Task: estimate the SCAN result for a sheet of Hf2Sn2Se5S3 (remark: doubtful: it includes the strain energy of another functional's geometry).
Answer: enthalpy of mixing from the two-dimensional end members HfSnSe4 and HfSnS4 of the same structure type -1.631 meV per atom